zinc-blende InAs in F-43m, Ti on In's site, charge +1
functional: r2SCAN
remark: the host's gap nearly or wholly closes in this functional
stretching force constant between Ti and As (the 4 nearest As): 6.1 eV/Å²